{"formula": "CsRb2MgI5", "sg": "Immm", "xc": "r2SCAN meta-GGA", "density [g/cm3]": 3.780, "mean distance to the closest neighbouring atom [angstrom]": 3.217, "lattice constant a [angstrom]": 5.727, "lattice constant b [angstrom]": 8.558, "c lattice constant [angstrom]": 17.26, "average first-shell bond length around the I site [angstrom]": 2.937}
{"formula": "Sn₃SSe₅", "sg": "P3m1, trigonal", "xc": "r2SCAN+D3(BJ)", "density [g/cm3]": 5.614, "mean distance to the closest neighbouring atom [angstrom]": 2.683, "lattice constant a [angstrom]": 3.797, "c lattice constant [angstrom]": 18.55, "average distance from the Sn site to its 6 nearest neighbors [angstrom]": 2.688}
{"formula": "CsScSe2", "sg": "R-3m", "xc": "r2SCAN meta-GGA", "density [g/cm3]": 4.743, "mean distance to the closest neighbouring atom [angstrom]": 2.957, "lattice constant a [angstrom]": 4.049, "c lattice constant [angstrom]": 24.84, "average distance from the Sc site to its 6 nearest neighbors [angstrom]": 2.758}
{"formula": "RuNiGaSi", "sg": "Pmmm, orthorhombic", "xc": "r2SCAN meta-GGA", "density [g/cm3]": 8.704, "mean distance to the closest neighbouring atom [angstrom]": 2.493, "lattice constant a [angstrom]": 2.919, "lattice constant b [angstrom]": 4.042, "c lattice constant [angstrom]": 4.165, "average distance from the Si site to its 8 nearest neighbors [angstrom]": 2.518}
{"formula": "Sc₃Rh₂Zn", "sg": "P4/mmm, tetragonal", "xc": "DFT (PBEsol)", "density [g/cm3]": 6.692, "mean distance to the closest neighbouring atom [angstrom]": 2.774, "lattice constant a [angstrom]": 3.192, "c lattice constant [angstrom]": 9.887, "average distance from the Rh site to its 8 nearest neighbors [angstrom]": 2.765}
{"formula": "Ga₃AlNAs₃", "sg": "P3m1, trigonal", "xc": "r2SCAN meta-GGA", "density [g/cm3]": 4.968, "mean distance to the closest neighbouring atom [angstrom]": 2.262, "lattice constant a [angstrom]": 3.822, "c lattice constant [angstrom]": 12.55, "average distance from the N site to its 4 nearest neighbors [angstrom]": 2.182}
{"formula": "2H-stannic sulfide", "sg": "P3̄m1, trigonal", "xc": "r2SCAN+D3(BJ)", "density [g/cm3]": 4.397, "mean distance to the closest neighbouring atom [angstrom]": 2.569, "lattice constant a [angstrom]": 3.659, "c lattice constant [angstrom]": 5.955, "average distance from the Sn site to its 6 nearest neighbors [angstrom]": 2.569, "experiment": "density 4.5 g/cm³ (hexagonal), a = 3.64, c = 5.87 Å (trigonal)"}
{"formula": "Ti₂NbIr", "sg": "Ama2, orthorhombic", "xc": "r2SCAN meta-GGA", "density [g/cm3]": 9.855, "mean distance to the closest neighbouring atom [angstrom]": 2.588, "lattice constant a [angstrom]": 5.094, "lattice constant b [angstrom]": 7.112, "c lattice constant [angstrom]": 7.085, "average distance from the Ti site to its 14 nearest neighbors [angstrom]": 2.930}
{"formula": "ordered Ga₀.₅Al₁.₅NSb", "sg": "P3m1, trigonal", "xc": "r2SCAN meta-GGA", "density [g/cm3]": 4.853, "mean distance to the closest neighbouring atom [angstrom]": 2.235, "lattice constant a [angstrom]": 3.122, "average distance from the Sb site to its 4 nearest neighbors [angstrom]": 3.033}
{"formula": "ordered Zn₀.₅Cd₁.₅As₂O₇", "sg": "C2, monoclinic", "xc": "r2SCAN meta-GGA", "density [g/cm3]": 5.298, "mean distance to the closest neighbouring atom [angstrom]": 1.773, "lattice constant a [angstrom]": 6.896, "lattice constant b [angstrom]": 8.896, "c lattice constant [angstrom]": 9.669, "β (conventional cell) [°]": 101.8}
{"formula": "MgZn₈", "sg": "I4/mmm, tetragonal", "xc": "DFT (PBEsol)", "density [g/cm3]": 6.861, "mean distance to the closest neighbouring atom [angstrom]": 2.683, "lattice constant a [angstrom]": 8.301, "c lattice constant [angstrom]": 3.845, "average distance from the Zn site to its 12 nearest neighbors [angstrom]": 2.746}
{"formula": "B₇NP₆", "sg": "I4̄m2, tetragonal", "xc": "HSE06 hybrid DFT", "density [g/cm3]": 3.052, "mean distance to the closest neighbouring atom [angstrom]": 1.898, "lattice constant a [angstrom]": 3.120, "c lattice constant [angstrom]": 30.79, "average distance from the B site to its 4 nearest neighbors [angstrom]": 1.911}